First-principles data

With GGA-PBEsol, we obtain for Sr substituting for Y (Sr_Y) in YRu2CP (C2/c, No. 15) (1 of 6 replaced) a mean density of states in a window of roughly ±0.4 eV centred on EF of 0.387 states/eV per atom.
Calculations on a neutral Y antisite on the Pd site (Y_Pd) (3-fold site) in Y2Pd6P3 (P31m, No. 157) (33-atom host supercell) with HSE06 yield a mean density of states in a window of roughly ±0.4 eV centred on EF of 0.348 states/eV per atom.
Calculations on Sn substituting for Mo (Sn_Mo) in cubic BaMoO3 (1 of 8 replaced) with optPBE-vdW yield a mean density of states in a window of roughly ±0.4 eV centred on EF of 0.381 states/eV per atom.
Calculations on Ir substituting for Co (site 2 of 2) in Co3Pd5 (P4/mmm) (8.33% Ir) with HLE17 yield a mean density of states in a window of roughly ±0.4 eV centred on EF of 0.638 states/eV per atom, a spin polarization ratio near the Fermi energy of -55.44 %, a total spin moment per cell of 27.95 μB and a maximum atom-resolved spin moment of 2.092 μB.
Calculations on a neutral Bi vacancy in Ca2SnBi4 (I4/mmm) (28-atom cell) with HSE06 yield a mean density of states in a window of roughly ±0.4 eV centred on EF of 0.408 states/eV per atom.
With r²SCAN, we obtain for Sr2AuIn6 (P-3) a mean density of states in a window of roughly ±0.4 eV centred on EF of 0.447 states/eV per atom.
With r2SCAN+rVV10, we obtain for Mn substituting for Ti (Mn_Ti) in TiTaAlC (P-6m2, No. 187) (1 of 8 replaced) a mean density of states in a window of roughly ±0.4 eV centred on EF of 0.335 states/eV per atom, a spin polarization ratio near the Fermi energy of 6.14 %, a total spin moment per cell of 3.071 μB and a maximum atom-resolved spin moment of 3.052 μB.
Calculations on Lu substituting for Ba (Lu_Ba) (9-fold site) in Ba5V5O14 (P-3m1, No. 164) (1 of 5 replaced) with GGA-PBEsol yield a mean density of states in a window of roughly ±0.4 eV centred on EF of 0.388 states/eV per atom, a spin polarization ratio near the Fermi energy of 39.51 %, a total spin moment per cell of 5.382 μB and a maximum atom-resolved spin moment of 1.551 μB.
With LDA, we obtain for Bi substituting for V in VS2 (P63mc) (1 in 8) a mean density of states in a window of roughly ±0.4 eV centred on EF of 0.676 states/eV per atom, a spin polarization ratio near the Fermi energy of 20.23 %, a total spin moment per cell of 3.97 μB and a maximum atom-resolved spin moment of 0.992 μB.
With GGA-PBEsol, we obtain for Cr substituting for Ti (Cr_Ti) in TiIrSi (Pnma, No. 62) (1 of 8 replaced) a mean density of states in a window of roughly ±0.4 eV centred on EF of 0.617 states/eV per atom, a spin polarization ratio near the Fermi energy of -4.56 %, a total spin moment per cell of 1.537 μB and a maximum atom-resolved spin moment of 2.245 μB.
With v2-sregTM, we obtain for Ti2CoIr3 (Pmn2_1, No. 31) a mean density of states in a window of roughly ±0.4 eV centred on EF of 0.741 states/eV per atom.
Calculations on a neutral Ar interstitial defect (Ar_i) in HfPt4In (P2_1/m, No. 11) (24-atom host supercell) with GGA-PBEsol yield a mean density of states in a window of roughly ±0.4 eV centred on EF of 0.327 states/eV per atom.
Calculations on Ni substituting for Co (Ni_Co) in Mn2CoB2 (Cmmm, No. 65) (1 of 6 replaced) with GGA-PBEsol yield a mean density of states in a window of roughly ±0.4 eV centred on EF of 0.803 states/eV per atom, a spin polarization ratio near the Fermi energy of -1.82 %, a total spin moment per cell of 28 μB and a maximum atom-resolved spin moment of 1.751 μB.
Calculations on Ag substituting for Y (Ag_Y) (8-fold site) in Mn5Si3-type Y5Si3 (1 of 30 replaced) with r2SCAN+rVV10 yield a mean density of states in a window of roughly ±0.4 eV centred on EF of 0.549 states/eV per atom.
Calculations on Al substituting for Ni (Al_Ni) (14-fold site) in Ni2Ge (P6_3/mmc, No. 194) (25% Al doping) with optB86b-vdW yield a mean density of states in a window of roughly ±0.4 eV centred on EF of 0.370 states/eV per atom.
With SG4, we obtain for Rh3IrGe4 (Pm, No. 6) a mean density of states in a window of roughly ±0.4 eV centred on EF of 0.483 states/eV per atom.
Calculations on γ-TiCu with LDA yield a mean density of states in a window of roughly ±0.4 eV centred on EF of 0.619 states/eV per atom.
With r2SCAN+SOC, we obtain for Mg substituting for Ag (Mg_Ag) in YPtAg2 (I4/mmm, No. 139) (1 of 18 replaced) a mean density of states in a window of roughly ±0.4 eV centred on EF of 0.299 states/eV per atom.
With HSE06, we obtain for La3Rh2PtSn3 (P31m, No. 157) a mean density of states in a window of roughly ±0.4 eV centred on EF of 0.418 states/eV per atom.
With GGA-PBEsol, we obtain for a neutral vacant Cr site (Va_Cr) (next to 7 Cr and 1 W) in WCr7 (R-3m, No. 166) (32-atom host supercell) a mean density of states in a window of roughly ±0.4 eV centred on EF of 0.804 states/eV per atom.
Calculations on MAB phase Mo2AlB2 with vdW-DF yield a mean density of states in a window of roughly ±0.4 eV centred on EF of 0.447 states/eV per atom.